First-principles data

- Ce2N2Se (space group P-3m1), under biaxial strain of -3% in the (0001) plane, other dimensions fixed: DFT-HSE06 (remark: without LO-TO splitting) highest-frequency Γ mode without LO–TO splitting 489 1/cm
- La2Y2PSbBi2 (space group P2/m), +1.2% biaxial strain in the (100) plane: PET-MAD-S 1.6 (machine-learned potential) (remark: without LO-TO splitting) highest-frequency Γ mode without LO–TO splitting 208 1/cm